Calculated properties

Crystal  Space group  Case  Theory  Remark  Result
AuScBr4  C2/m, #12  -  PET-OMat-S+D3(BJ) (machine-learned potential)  without LO-TO splitting  highest phonon wavenumber at q = 0 (without LO–TO splitting) 263 cm⁻¹
WNb3  P4/mmm, #123  -  PET-OMat-S (machine-learned potential)  -  second-order elastic constant C44 9.85 GPa; isotropic Poisson ratio (VRH) 0.450; vL (polycrystal) 4.539 km/s; transverse sound velocity vt of the polycrystalline aggregate 1.372 km/s; Debye temperature ΘD from the average sound velocity 178.8 K
TiTaCN  P4/mmm, #123  -  DFT (PBEsol)  -  density of states N(E) averaged over approximately EF ± 0.2 eV 0.340 states/eV per atom; average Fermi velocity 7.990 10⁵ m/s
MgCd2Te3  P3m1, #156  -2.4% strain applied along the [11-20] axis  HSE06@PBE  -  calculated energy gap 1.7 eV
Tl2CsScF6  I4/m  at 2 GPa  DFT (r2SCAN)  doubtful  orientationally averaged effective hole mass (harmonic average) 2.076 m0
AgAlCl4  P-42c  -  PET-OMat-S (machine-learned potential)  -  second-order elastic constant C44 3.79 GPa; isotropic Poisson ratio (VRH) 0.353; vL (polycrystal) 2.120 km/s; transverse sound velocity vt of the polycrystalline aggregate 1.011 km/s; Debye temperature ΘD from the average sound velocity 106.6 K
Ag2TaNbO6  R-3, #148  lattice parameters set to Na2TaNbO6 values  DFT (PBEsol)  -  average nearest-neighbor distance ⟨dNN⟩ 2.061 angstrom; Ag-site bond length averaged over the 3 nearest neighbours 2.361 angstrom
CaC2-type barium peroxide  -  +3% strain applied along the [110] axis  DFT (PBEsol)  doubtful  orientationally averaged effective hole mass (harmonic average) 2.845 m0